DFT results

[r²SCAN+rVV10] β-Si3N4(0001) with 6.0 NH2 and 6.0 NH per nm², band of the antisymmetric N-H stretch of weakly hydrogen-bonded NH2 bonded to Hf and Si (one mode per cell) at the reacting site before the step N-Hf(NH2)(NMe2)2* + NH3 → N-Hf(NH2)2(NMe2)* + HNMe2 (earlier: Hf(NMe2)4 binds at N-H and loses NMe2 as HNMe2, then NH3 replaces the grafted group's NMe2 with NH2, releasing HNMe2), 1.5 nm² cell (remark: such values missed their lab check in r2SCAN+rVV10): ν̃_harm = 3536 1/cm, harmonic frequency with H replaced by D = 2601 1/cm
[DFT-PBEsol] hydroxylated (11̄02) face of α-Al₂O₃ with 4.1 singly coordinated and 4.1 multiply coordinated OH groups per nm², band of the bend of OH bonded to Al (the higher in wavenumber of 2 such; one mode per cell) at the reacting site after the step O-H* + HfCl4 → O-HfCl3* + HCl, 1.2 nm² cell (remark: such values missed their lab check in r2SCAN+rVV10; the product may have lower forms; less sure, as it couples to atoms that were held): ν̃_harm = 799 1/cm
[PBEsol at r²SCAN's lattice] cubic yttrium oxide, native oxygen interstitial, charge 0, C1 symmetry, local vibrational mode: the only one, mainly a stretch of O-O (remark: its lab check passed, but had no case like this): ν_harm = 909 1/cm
[r²SCAN+rVV10] H/Si(110) (H-capped everywhere but the reacting site), band of the Ge-H stretch of GeH bonded to Ge and two Si (one mode per cell) at the reacting site after the step AsH3(g) → AsH2* + H* (at two bonded surface atoms (bare Ge and bare Ge)), 1.3 nm² cell (remark: the product may have lower forms): ν̃_harm = 2060 1/cm, anharmonic frequency (Morse estimate) = 1980 1/cm, harmonic frequency with H replaced by D = 1467 1/cm